Calculated properties

| crystal | space group | method | formation energy from the elements [eV per atom] |
|---|---|---|---|
| tetragonal Ti4TaRu5 | P4/mmm | PBEsol | -0.67 |